DFT results

crystal, symmetry, case, functional, remark, electron affinity (semilocal DFT) [eV], semilocal IP [eV]
CsTbMo2O8, Pccm, (010) surface, r2SCAN+rVV10, 4f levels left out, 1.31, 5.23
triclinic O12SW3(100) slab, "P1, #1", -, r2SCAN+rVV10, from the mean of two unlike faces; the crystal distorts in a learned potential, 7.83, 9.60
hexagonal Ca2HfO4(10-10) slab, "P-62m, #189", -, DFT-r2SCAN, -, 2.49, 6.13
trigonal GaGeH3CO3(0001) slab, "P-31c, #163", -, r2SCAN+rVV10, -, 1.80, 6.15
monoclinic Cu2Se3Si(010) slab, "Cc, #9", -, r2SCAN+rVV10, -, 4.32, 5.03
triclinic AgCu3In4Te8(102) slab, "P1, #1", -, r2SCAN+rVV10, -, 4.41, 4.87
triclinic AlCa2LiMg12Ni4O20(001) slab, "P-1, #2", -, r2SCAN+U+rVV10, -, 0.47, 4.24
Tl2HgCdInTa3O14, P-1, (01-1) surface, r2SCAN+rVV10, about 0.5 eV less on a face of like energy; a learned potential puts a cut that couldn't be used 0.10 J/m² lower, 6.56, 7.70
Ga2AlSe2S2, Pnnm, (010) surface, r2SCAN+rVV10, -, 4.56, 6.43
triclinic BaBi6O20P4(001) slab, "P-1, #2", -, DFT-r2SCAN, -, 2.08, 6.15
monoclinic I2OSn2(11-2) slab, "C2/m, #12", -, r2SCAN+rVV10, -, 3.48, 4.89
orthorhombic O3PRb(010) slab, "Cmcm, #63", -, r2SCAN+rVV10, a learned potential puts a cut that couldn't be used 0.12 J/m² lower; the crystal distorts in a learned potential, 1.26, 6.51
monoclinic GdO4Ta(010) slab, "C2/c, #15", -, DFT-r2SCAN, -, 3.15, 7.71
monoclinic AsNa2SSe2(110) slab, "C2/m, #12", -, r2SCAN+rVV10, the crystal distorts in a learned potential, 3.62, 5.22
monoclinic CuF8Nb(010) slab, "P2/c, #13", -, r2SCAN+rVV10, -, 8.46, 10.27
orthorhombic AlBa3FHNO3(010) slab, "P212121, #19", -, r2SCAN+rVV10, -, -1.03, 3.03